Calculated properties

Formula  Symmetry  Case  Functional  Result
AlGa₃P₃Sb  P3m1  -  HISS  calculated band gap Eg 0.75 eV
NbTe₂Br₂  P1̄  biaxial ε∥ = +3%, (001) plane  M06-HF  calculated band gap Eg 5.90 eV
ScIn2N3  P-3m1  -  DFT (PBEsol)  θD^el 561.5 K
Ta₂Zr₂CN  P3m1  -  r2SCAN meta-GGA  E_form -0.93 eV per atom